RePt8 in I4/mmm
functional: r2SCAN meta-GGA
volume: 15.2 Å³/atom

Pb3Ti2O7 in Cmc21
functional: r2SCAN+rVV10
volume: 13.6 Å³/atom